hydroxylated α-cristobalite SiO2(101) with 4.9 single silanols per nm², reaction O-AlMe2* + N2O → O-AlMe(OMe)* + N2 (oxidant's insertion; following O-H* + AlMe3 → O-AlMe2* + CH4; the grafted Al is bonded to one O and one OH of the surface), surface cell area 1.63 nm² by RPBE//r²SCAN+rVV10 (remark: not checked against measurements) => ΔE_ads before reaction (negative if bound) 0.07 eV, E(separated products) − E(separated reactants) -3.19 eV, reaction energy from separated reactants to adsorbed products, before desorption -3.08 eV, desorption energy of the volatile product -0.11 eV
otherwise H-terminated Si(001)-(2×1), reaction Ge2H6(g) → Ge2H5* + H* (dissociative adsorption) at the two atoms of one dimer (bare Ge and bare Ge), surface cell area 2.36 nm² by HSE06-D3(BJ)//r²SCAN+rVV10 (remark: not checked against measurements) => ΔE_ads before reaction (negative if bound) -0.72 eV, reaction energy relative to the separated reactants -2.31 eV
clean Si(001)-2×1, reaction PH3(g) → PH2* + H* (dissociative adsorption) at the two atoms of one dimer (bare Si and bare Si), 2.36 nm² cell by RPBE//r²SCAN+rVV10 (remark: not checked against measurements) => ΔE_ads before reaction (negative if bound) -0.71 eV, reaction energy relative to the separated reactants -1.74 eV
hydroxyl-terminated α-Al2O3(0001), 15.3 bridging OH per nm², reaction O-SiMe3* + TiCl4 → O-TiCl3* + SiMe3Cl (inhibitor's displacement; following O-H* + SiMe3(NMe2) → O-SiMe3* + HNMe2; the grafted Si is bonded to one O of the surface), surface cell area 1.37 nm² by r²SCAN+rVV10 (remark: not checked against measurements) => ΔE_ads before reaction (negative if bound) -0.59 eV, E_rxn at the most stable site found (separated products vs. separated reactants) -1.32 eV
α-AlF3(01-12) at its sixfold site, ligand transfer F* + BCl3 → Cl* + BFCl2, which hands Cl to a top Al atom (originally bonded to 6 F; already with 2 Cl in place of as many F), 1.92 nm² cell by ωB97M-V//r²SCAN+rVV10 (remark: not checked against measurements) => adsorption energy of the reactant in the initial state, negative when bound -1.11 eV, reaction energy from the separated reactants to the adsorbed products, before desorption 1.53 eV
unpassivated clean AlN(10-10) surface, reaction N2H4(g) → N2H3* + H* (dissociative adsorption; N2H3 goes to the Al atom and H to the N atom) at two bonded surface atoms (bare Al and bare N), surface cell area 1.23 nm² by ωB97M-V//r²SCAN+rVV10 (remark: not checked against measurements) => ΔE_ads before reaction (negative if bound) -2.61 eV, reaction energy relative to the separated reactants -3.71 eV
hydroxylated monoclinic HfO2(-111), with 2.3 terminal OH and 2.3 bridging OH per nm², reaction O-H* + Ta(NMe2)5 → O-Ta(NMe2)4* + HNMe2 (first ligand exchange), 1.31 nm² cell by HSE06-D3(BJ)//r²SCAN+rVV10 (remark: not checked against measurements) => ΔE_ads before reaction (negative if bound) -1.71 eV, E(separated products) − E(separated reactants) -1.37 eV, E_rxn at the most stable site found (separated products vs. separated reactants) -2.57 eV, reaction energy from separated reactants to adsorbed products, before desorption -2.18 eV, desorption energy of the volatile product 0.81 eV
H-terminated 4H-SiC(0001) with bilayer steps, reaction SiH4(g) + H* → SiH3* + H2(g) (exchange with a surface group; the molecule's Si atom gives one of its own H atoms to the leaving group, and takes the surface's) at a surface C atom at a step's edge, surface cell area 2.62 nm² by ωB97M-V//r²SCAN+rVV10 with a CCSD(T) cluster correction (remark: not checked against measurements) => ΔE_ads before reaction (negative if bound) -0.25 eV, E(separated products) − E(separated reactants) 0.33 eV, reaction energy from separated reactants to adsorbed products, before desorption 0.29 eV, desorption energy of the volatile product 0.03 eV
(0001) LaF3, ligand transfer F* + SiCl2(CH3)2 → Cl* + SiFCl(CH3)2, which hands Cl to a top La atom (originally bonded to 9 F), surface unit cell of 1.33 nm² by RPBE//r²SCAN+rVV10 (remark: not checked against measurements) => adsorption energy of the reactant in the initial state, negative when bound 0.27 eV
uncovered MgO (100) crystal face, etch step SF4(g) → F (on 1 Mg) + SF3 (on 2 Mg and 1 O) (SF4 breaking its S-F bond), 1.41 nm² supercell by RPBE//r²SCAN+rVV10 (remark: not checked against measurements; the path starts from an adduct) => energy of adsorption before reaction (negative = favourable) -0.37 eV
otherwise H-covered Ge(110), reaction PH3(g) → PH2* + H* (dissociative adsorption) at two bonded surface atoms (bare Ge and bare Ge), 1.36 nm² cell by RPBE//r²SCAN+rVV10 (remark: not checked against measurements) => ΔE_ads before reaction (negative if bound) -0.18 eV, reaction energy relative to the separated reactants -0.78 eV
β-Si3N4 (0001) surface with NH2 and NH densities of 6.0 and 6.0 nm⁻², respectively, reaction N-MoCl4* + N2H4 → N-MoCl3(NHNH2)* + HCl (co-reactant's ligand exchange; following N-H* + MoCl5 → N-MoCl4* + HCl; the grafted Mo is bonded to one N of the surface; one surface proton has also moved), surface cell area 1.50 nm² by ωB97M-V//r²SCAN+rVV10 (remark: not checked against measurements) => ΔE_ads before reaction (negative if bound) -0.99 eV, E(separated products) − E(separated reactants) 0.58 eV, E_rxn at the most stable site found (separated products vs. separated reactants) 0.54 eV, reaction energy from separated reactants to adsorbed products, before desorption 0.23 eV, desorption energy of the volatile product 0.35 eV